Calculations on tetragonal Bi₂Cd₂NaK in P4mm with DFT-HSE06 yield a C44 of 7.31 GPa, a Poisson's ratio from the Hill-averaged bulk and shear moduli of 0.282, a polycrystalline longitudinal sound velocity of 2.313 km/s, a shear sound speed (polycrystalline) of 1.274 km/s and a Debye characteristic temperature from elastic data of 132.8 K.

Calculations on rhombohedral Hg₅Se₄Te in R3m with PET-OMat-S (machine-learned potential) yield a shear modulus (VRH average) of 14.12 GPa, a Hill Young's modulus E_H of 37.76 GPa, a C11 of 62.39 GPa, a C12 of 28.54 GPa, a C13 of 24.75 GPa and a C33 of 67.17 GPa.

Calculations on triclinic In₃ZnPSe₄ in P1 with DFT-PBEsol yield a formation enthalpy of -0.48 eV per atom.

With HISS, we obtain for tetragonal BiLiSr in I4₁md an electron effective mass of 0.11 m_e.

With vdW-DF3-opt1, we obtain for tetragonal GaZn₂AuBa in I4mm a density of states within about 0.2 eV of the Fermi energy of 0.552 states/eV per atom.

With r2SCAN+D3(BJ), we obtain for Cu2VTe4 in P-42m a formation enthalpy of -0.16 eV per atom.

Calculations on orthorhombic SnIr in Cmcm with DFT-r2SCAN yield a calculated density of 13.30 g/cm3, a ⟨d_NN⟩ of 2.700 Å, an a of 4.003 Å, a cell parameter along the b axis of 6.889 Å, a lattice parameter c of 5.632 Å and a ⟨d⟩ from the Sn site to its 6 NNs of 2.700 Å.

Calculations on cubic Al₆GaBN₈ in F-43m (at 4.5 GPa) with TASK yield a theoretical E_g (direct) of 4.522 eV.